When the scission of the Si-N bond of Si(NH2)2F-NHSiH3 (a Si3N4 model cluster) by OH⁻ in aqueous solution (6 further explicit waters, etchant at 1 mol/L, associative path) is calculated with ωB97M-V/SMD//B3LYP-D4 (remark: this method missed its lab check), the Gibbs energy of the reactant complex relative to the separated reactants (25 °C) is 27.0 kJ/mol, the Gibbs energy of the first transition state relative to the separated reactants (Si-O forms and H transfer, 25 °C) is 44.9 kJ/mol, the Gibbs energy of the first intermediate relative to the separated reactants (adduct, 25 °C) is -17.5 kJ/mol, the Gibbs energy of the second transition state relative to the separated reactants (H transfer, 25 °C) is 18.4 kJ/mol, the Gibbs energy of the second intermediate relative to the separated reactants (adduct, 25 °C) is 13.4 kJ/mol and the Gibbs energy of the product complex relative to the separated reactants (25 °C) is -51.6 kJ/mol.